First-principles data

We ran r2SCAN meta-GGA on the Hf₂GaC (101̄1) surface [P6₃/mmc] (Ga-terminated, with Hf and C beneath) and found that its work function is 3.83 eV. We ran r2SCAN meta-GGA on the (0001) surface of Sc3Rh3GeAs2 [P-62m] (ending in Sc3Ge over Rh3As2) and found that its work function is 4.01 eV. We ran r2SCAN meta-GGA on the V₈GaC₄ (010) surface [C2/m] (V₈GaC₄-terminated, with V₈GaC₄ beneath) and found that its work function is 3.72 eV. We ran r2SCAN meta-GGA on the RuSn₂ (100) surface [I4/mcm] (Sn-terminated, with Ru beneath) and found that its work function is 4.38 eV. When the ZrCu (010) surface [Cm] (Zr₂Cu₂-terminated, with Zr beneath) is calculated with r2SCAN meta-GGA, the work function is 3.81 eV. When the MgMo₂Si₂ (001) surface [P4/mbm] (terminated by 2 Mo, with MgSi₂ beneath) is calculated with r2SCAN meta-GGA, the work function is 3.78 eV. When the WAl₄ (010) surface [Cm] (Al-terminated, with 2 Al beneath) is calculated with r2SCAN meta-GGA, the work function is 3.94 eV. When the Cu₂ZnSnSe₂S₂ (010) surface [Fmm2] (ZnSnS₂-terminated, with Se beneath) is calculated with r2SCAN meta-GGA, the work function is 5.31 eV. We ran r2SCAN meta-GGA on the cubic Laves phase ThMg₂ (110) surface (terminated by half a plane of Mg, with ThMg beneath) and found that its work function is 3.61 eV. When the Cr₂TiS₄ (100) surface [C2/m] (Cr-terminated, with 2 S beneath) is calculated with r2SCAN meta-GGA, the work function is 5.42 eV. We ran r2SCAN meta-GGA on the Zr₃S (100) surface [Cmcm] (Zr₃S-terminated, with Zr₃S beneath) and found that its work function is 3.10 eV. We ran r2SCAN meta-GGA on the Sr₃Al₂Ge₄ (001) surface [C2/m] (Ge-terminated, with Al beneath) and found that its work function is 3.71 eV.